Computed values

Task: estimate the mBEEF result for MgAgAl₄ (C2/m, no. 12).
Answer: D(E) averaged from about 0.2 eV below to about 0.2 eV above EF 0.343 states/eV per atom

Task: estimate the r²SCAN result for Ti₃Sn (Pmmn, no. 59).
Answer: D(E) averaged from about 0.2 eV below to about 0.2 eV above EF 1.031 states/eV per atom

Task: estimate the LAK result for LaAuGa₃ (I4mm, no. 107).
Answer: D(E) averaged from about 0.2 eV below to about 0.2 eV above EF 0.263 states/eV per atom

Task: estimate the HSE result for In₃BP₃Sb (P3m1, no. 156).
Answer: D(E) averaged from about 0.2 eV below to about 0.2 eV above EF 0.081 states/eV per atom